Simulation summary

Calculations on a sheet of CdSeMoO6 (-3% biaxial strain in its plane) with rSCAN yield an average electron effective mass of 1.54 mₑ.